## GaN, Os_Ga center, charge 0, spin 1/2, about Cs symmetry, nucleus: Ga with 4 N at 1.94 to 1.97 Å, 3.32 Å from the atom with the most spin, mean of 2 alike
DD-PBE0 on HSE06 geometries results
e²qQ/h for ⁶⁹Ga: 5.76 MHz
local spin population from Voronoi analysis: 0.005 electrons

## beta-Ga₂O₃ (C2/m), Sr_Ga center, charge 0, spin 1/2, on the Ga site with 6 O at a mean 2.00 Å, about C1 symmetry, nucleus: Ga with 6 O at 1.93 to 2.09 Å, 2.09 Å from the atom with the most spin
DD-PBE0 on HSE06 geometries results
remark: a lower, rearranged state exists; the sign means little, as η is near 1
e²qQ/h for ⁶⁹Ga: -15.3 MHz

## ZnGaInO₄ (P2/m), (Li_Zn + W_In) complex, Ga and Zn ordered in rows, charge +1, spin 1/2, on the In site with 6 O at a mean 2.19 Å, about C1 symmetry, nucleus: Ga with 5 O at 1.84 to 2.11 Å, 3.6 Å from the atom with the most spin
DD-PBE0 on HSE06 geometries results
remark: sensitive to the k-mesh
e²qQ/h for ⁶⁹Ga: 25.1 MHz
local spin population from Voronoi analysis: 0.003 electrons

## alpha-Al₂O₃, (C_O + Ga_Al) complex, charge -1, spin 1/2, about C1 symmetry, nucleus: Ga with 1 C at 1.86 Å and 5 O at 1.92 to 2.20 Å, part of the defect, 1.86 Å from the atom with the most spin
DD-PBE0 on HSE06 geometries results
e²qQ/h for ⁶⁹Ga: -59.9 MHz
local spin population from Voronoi analysis: 0.016 electrons